Computed values

According to LAK on r2SCAN geometries, a Ga atom (neighbours O at 1.79, 1.82 and 1.89 Å; nearest metal Zn at 3.14 Å; 2.32 Å from the defect) with the most spin in its sphere at an O vacancy holding one H (charge 0; as H on metal; the missing O was bonded to 1 Ga and 2 Zn; nearest metals Zn at 1.6 Å, Zn at 2.0 Å, Ga at 2.3 Å, In at 3.1 Å and Ga at 3.4 Å) in amorphous phase of In-Ga-Zn-O with 5:1:3 cation stoichiometry (remark: not checked against measurements; a learned potential made the glass; it may ionize in a larger cell; the isotropic part lacks core polarization; this form is never the stable one in HSE06) has an isotropic ⁶⁹Ga hyperfine interaction A_iso of 1314 MHz, a ⁶⁹Ga principal hyperfine coupling (smallest in magnitude) of 1255 MHz, a ⁶⁹Ga hyperfine coupling Ayy (intermediate-magnitude principal value) of 1259 MHz and a largest-magnitude principal component of the gallium-69 hyperfine interaction of 1428 MHz.
According to LAK on r2SCAN geometries, a Ga atom (neighbours O at 1.79, 1.82 and 1.84 Å; H at 1.73 Å; nearest metal Zn at 3.15 Å; 1.73 Å from the defect) at an O vacancy holding one H (charge 0; as H on metal; the missing O was bonded to 2 In and 1 Ga; nearest metals In at 1.7 Å, Ga at 2.0 Å, In at 2.2 Å, Zn at 3.8 Å and In at 3.9 Å) in amorphous In-Ga-Zn oxide (In:Ga:Zn = 2:1:1) (remark: not checked against measurements; a learned potential made the glass; it may ionize in a larger cell; the isotropic part lacks core polarization; this form is never the stable one in HSE06) has an isotropic ⁶⁹Ga hyperfine interaction A_iso of 150 MHz, a ⁶⁹Ga principal hyperfine coupling (smallest in magnitude) of 131 MHz, a ⁶⁹Ga hyperfine coupling Ayy (intermediate-magnitude principal value) of 131 MHz and a largest-magnitude principal component of the gallium-69 hyperfine interaction of 188 MHz.